Calculated properties

UTa4C5 [R-3m] / r2SCAN meta-GGA (remark: the magnetic order is undecided) / largest local moment 0.99 Bohr magnetons / magnetisation μ0M 0.00 T / abs(P(EF)) 0.0 % / E(lowest non-FM order) − E(FM) -2 meV per magnetic atom
Gd2MgGe2 [P4/mbm] / DFT (PBE) / largest local moment 7.01 Bohr magnetons / magnetisation μ0M 0.00 T / abs(P(EF)) 0.0 % / E(lowest non-FM order) − E(FM) -9 meV per magnetic atom